DFT results

RbTl₂Ni₂F₇ [I4/mmm, no. 139] / r2SCAN+U / electron mass (in the ab plane): 0.72 m_e / electron mass (along c): 26 m_e
GdPdPtIn [P6₃mc, no. 186] / DFT (r2SCAN) / quadrupole coupling size (Pd): 59.8 MHz / highest NQR line (Pd): 17.9 MHz / field gradient Vzz (In): 17.4 ×10²¹ V/m² / field gradient's asymmetry (In): 0.00 / quadrupole coupling size (In): 324 MHz / highest NQR line (In): 54.1 MHz
La₅YP₆ [C2/m, no. 12] / r2SCAN+rVV10 / absorption of a small sphere in water (400 to 700 nm): 10 μm²/μm³ / absorption of a small sphere in water (700 to 1350 nm): 4.7 μm²/μm³
SrAuScTe₃ [P2₁/m, no. 11] / r2SCAN+rVV10 / bulk over shear modulus: 2.35 / longitudinal sound speed: 3.12 km/s / transverse sound speed: 1.63 km/s / mean sound speed: 1.82 km/s / Debye temperature: 177 K / minimum lattice thermal conductivity: 0.38 W/(m K)